Computed values

* ordered GeSe₀.₂₅S₀.₇₅ (P1̄), Ru atom occupying a Ge lattice site (Ru_{Ge}): the study of a defect in HSE06 (with r²SCAN+rVV10's lattice and size correction) HSE06 acceptor ionisation energy of the defect, measured from the top of the valence band 1.16 eV, HSE06 depth of the defect's deepest level from the nearer band edge 0.48 eV